DFT results

With r2SCAN+rVV10, we obtain for Sb on Sn's site in free-standing monolayer SnO (remark: one charge is never the lowest in HSE06 (negative U); such values missed their lab check) a (+1/0) defect level above the top of the valence band of 2.17 eV, a (+1/0) defect level below the bottom of the conduction band of 1.25 eV, an absolute (+1/0) transition level (vacuum level = 0) of -3.69 eV, a (0/-1) defect level above the top of the valence band of 2.35 eV, a (0/-1) defect level below the bottom of the conduction band of 1.06 eV and an absolute (0/-1) transition level (vacuum level = 0) of -3.50 eV.